Calculated properties

With HSE, we obtain for Si on Al's site next to a vacancy of N in wurtzite AlN (P63mc) (charge +1, spin 1/2, about Cs symmetry, nucleus: Al with 4 N at 1.88 to 1.90 Å, 6.3 Å from the atom with the most spin, mean of 2 alike) (remark: the isotropic part lacks core polarization) a smallest-magnitude principal component of A(²⁷Al) of 10.1 MHz, an intermediate-magnitude principal value of the ²⁷Al hyperfine tensor of 10.1 MHz and a principal ²⁷Al hyperfine coupling of largest magnitude of 13.8 MHz.